Simulation summary

the R3m phase of InGaZnO4 with antimony impurities occupying 6.25% of the gallium lattice sites (7.7×10²⁰ per cm³) (crystal with Ga and Zn in separate layers, periodic array of neutral dopants, at the undoped r2SCAN lattice, site symmetry 3m, no spin-orbit coupling) was studied in TASK on r²SCAN geometries (remark: not checked against measurements; another form is close in energy, and other methods may prefer it), where its mean energy of the Sb p level in the conduction band (above the valence band edge) equals 5.32 eV, its bottom of the Sb p level in the conduction band (above the valence band edge) equals 5.06 eV, its top of the Sb p level in the conduction band (above the valence band edge) equals 5.49 eV, its filling of the Sb p level in the conduction band equals 0.0 % and its share on Sb of the Sb p level in the conduction band equals 31 %.
Within LAK on r²SCAN geometries, MgZnO2:Sb (Pmc2₁, No. 26) with Sb substituting for 3.12% of the Mg (6.6×10²⁰ cm⁻³) (ordered alloy, periodic array of neutral dopants, at the undoped r2SCAN lattice, no spin-orbit coupling) (remark: not checked against measurements) is found to have a mean energy of the Sb p level in the conduction band (above the valence band edge) of 4.38 eV, a bottom of the Sb p level in the conduction band (above the valence band edge) of 4.04 eV, a top of the Sb p level in the conduction band (above the valence band edge) of 4.95 eV, a filling of the Sb p level in the conduction band of 0.0 % and a share on Sb of the Sb p level in the conduction band of 33 %.